First-principles data

L10 PtNi (space group P4/mmm), (101) surface plane by r²SCAN => r2SCAN molecular adsorption energy of H2O -0.51 eV
CuPt14Ge (space group R3m), (02-21) surface plane by PBEsol => surface energy γ 1.87 J m-2
InZr3 (space group Pm-3n), (310) surface plane by r²SCAN => work function Φ 3.62 eV
Lu9Zr10N20 (space group R-3m), (0001) surface by r²SCAN => surface energy γ 0.55 J m-2
Nb3Ti2GaO13 (space group P2/m) by HSE06 => theoretical bandgap 3.61 eV
Mg2Sn3O8 (space group R-3m) by a fit to the RPA's screening (on r2SCAN's bands) => range-separation parameter 1.40 Å⁻¹
SrBa2O3 (space group Immm) by a search for hops corrected in HSE06 (with a learned potential, which alone relaxed some or all structures) => lowest barrier to long-range interstitial Cu migration with the HSE06 hybrid functional 0.48 eV
CdF2·H2O (space group P21) by r2SCAN+rVV10 => K_0 46 GPa
Zn6Cu2Ni5 (space group I-43m), (100) surface plane, NM calculation by r²SCAN => surface energy γ 1.65 J m-2
Co4Fe2SiAs (space group P4/mmm) by r²SCAN => net spin moment 1.60 μB/atom
NiCa2Si3 (space group Fmmm) by r²SCAN => volume 19.9 A^3/atom
theta-alumina by HSE06 => theoretical bandgap 6.57 eV [experiment: band gap 7.4 eV (θ)]
GaBe2CuTe4 (space group I-4), H_i defect by the study of a defect (r2SCAN, against HSE06's band edges) => defect formation energy for a midgap Fermi level, minimized over the allowed atomic chemical potentials 2.08 eV
alpha-CuV2O6 (space group P-1), (101) surface by r2SCAN+U+rVV10 => surface energy γ 0.86 J m-2
Al2YGdO6 (space group Pmn21), H_i defect by r²SCAN => single-atom hydrogen binding energy in the host -3.39 eV, relaxation volume of one H interstitial 3.5 Å³, change in total magnetic moment of the cell on adding one H atom -1 μB
VTiB3 (space group Cmcm), (170) surface plane by PBEsol => work function Φ 4.67 eV
Zr2Mn3Ge (space group P63/mmc) by r²SCAN => maximum magnetic moment on an individual atom 3.39 μB, saturation magnetization 0.00 T, magnitude of the spin polarization at the Fermi level 0.00 %, ferromagnetic stabilization energy relative to the lowest competing magnetic order -52 meV per magnetic atom
Ga7AgGd8O24 (space group P21/c) by HSE06 => theoretical bandgap 1.83 eV
Ga2Ca2O5 (space group Ima2) by r²SCAN => volume 12.1 A^3/atom
rhombohedral perovskite AlBiO3, neutral V_Bi defect by r²SCAN => change in net magnetic moment per vacancy 2.83 μB
La3RbTe4 (space group P63/mmc), (0001) surface plane by r2SCAN+rVV10 => surface energy γ 0.46 J m-2
Ba3Ge2Si2Te (space group Cm), neutral V_Te defect by r2SCAN+rVV10 => change in net magnetic moment per vacancy 0.00 μB
Cd2SnO4 (cadmium stannate) (space group Pbam) by r²SCAN => G-modulus 53 GPa, Young's modulus (Y) 142 GPa
Ti15PtO32 (space group I-4m2) by r2SCAN+U => net spin moment 0.00 μB/atom
Heusler GaTaCo2, (211) surface plane by r²SCAN => surface energy γ 2.89 J m-2
PaSr2N3 (space group Fddd), neutral V_N defect, N-rich growth conditions by r2SCAN+rVV10 => defect formation energy 3.76 eV
NbTaHf2Ba3O12 (space group Cmme) by HSE06 => volume 14.4 A^3/atom
calcite LuBO3 (space group R-3c) by r²SCAN => enthalpy of formation -3.32 eV atom⁻¹
Bi3Sr3O7 (space group P21/m) by r2SCANh => theoretical bandgap 1.85 eV
NaBiS2 (sodium bismuth sulfide) (space group C2/c) by r2SCAN+rVV10 => K_0 29 GPa
PtGeSe (space group P213), (201) surface plane by r²SCAN => surface energy γ 1.21 J m-2
Al4FeW (space group P4/mmm) by r²SCAN => net spin moment 0.00 μB/atom